First-principles data

## monoclinic RuCuBi2O6 (P21/c, No. 14)
DFT (r2SCAN) results
remark: elastically unstable
elastic stiffness C44: 74.6 GPa
elastic stiffness C55: 47.3 GPa
elastic stiffness C66: -18.1 GPa
elastic stiffness C15: 25.3 GPa
elastic stiffness C25: 7.9 GPa
elastic stiffness C35: 25.1 GPa

## monoclinic Rh2Zr6Hf (C2/m, No. 12)
DFT (r2SCAN) results
elastic stiffness C44: 30.1 GPa
elastic stiffness C55: 47.0 GPa
elastic stiffness C66: 47.8 GPa
elastic stiffness C15: -8.5 GPa
elastic stiffness C25: -8.6 GPa
elastic stiffness C35: 4.8 GPa

## trigonal V2CoBaNa2O8 (P-3, No. 147)
r²SCAN+U results
elastic stiffness C11: 130 GPa
elastic stiffness C12: 67.7 GPa
elastic stiffness C13: 45.6 GPa
elastic stiffness C33: 135 GPa
elastic stiffness C44: 32.4 GPa
elastic stiffness C14: -6.0 GPa

## tetragonal ZnAu2Sc3 (P4/mmm, No. 123)
DFT (r2SCAN) results
elastic stiffness C11: 140 GPa
elastic stiffness C12: 85.2 GPa
elastic stiffness C13: 83.2 GPa
elastic stiffness C33: 136 GPa
elastic stiffness C44: 59.1 GPa
elastic stiffness C66: 63.5 GPa